the Cr<sub>2</sub>Rh<sub>3</sub>Zn(101) surface (space group P4/mmm) (11.3 Å film) was studied in v2-sregTM (remark: doubtful), where its net spin moment equals 0.45 μ_B/atom.
the RuCo<sub>5</sub>Ni(11-20) surface (space group R3m) (3.8 Å film) was studied in GGA-PBEsol, where its computed band gap equals 0.00 eV.
Within HSE, Cd substituting for Mg in Mg3N2 (space group Ia-3) (1 in 24) is found to have a lattice parameter a of 9.956 angstrom, an average bond length at the dopant site (4 nearest neighbors) of 2.275 angstrom and a relative change in volume per atom of 1.119 %.
Within DFT-LDA, a substitutional Cd impurity at the Zn site (Cd_Zn) (site 2 of 2) in rhombohedral beryllium mercury zinc sulfide BeHgZn2S4 (space group R3m) (substituted fraction x = 1/8) (remark: doubtful: it includes the strain energy of another functional's geometry) is found to have an energy of substitution of 0.63 eV.
Within PET-OMAD-S (machine-learned potential), a neutral In-on-As antisite (next to 4 Ga and 2 In) in In4Ga3As2Sb5 (space group P1) (28-atom cell, from the pure elements) is found to have a defect formation enthalpy ΔH<sub>f</sub> of 0.20 eV.
LaRu<sub>2</sub>Sb<sub>2</sub> (space group I4/mmm) was studied in N12 (remark: doubtful: it includes the strain energy of another functional's geometry), where its ΔH<sub>f</sub> equals -0.63 eV per atom.
Within HSE, the YTiIr<sub>2</sub>Al(100) surface (space group I-4m2) (8.0 Å film) is found to have an electron work function of 3.70 eV.
Within r²SCAN, a neutral vacant Al site (next to 10 Al and 2 Cr) in CrAl<sub>8</sub> (space group I4/mmm) (27-atom cell) is found to have a DOS within ~0.4 eV of E<sub>F</sub> of 0.429 states/eV per atom and a maximum local spin moment of 3.174 μ_B.